Calculated properties

formula; theory; remark; site-to-site standard deviation of the lowest single-hop migration barrier of F in charge state +1 [eV]
F_O in amorphous In-Ga-Zn-O (In:Ga:Zn = 1:2:1); HSE06; "a learned potential made the glass; not checked against measurements; a lower hop is often missed; one hop doesn't show how mobile it is"; 0.41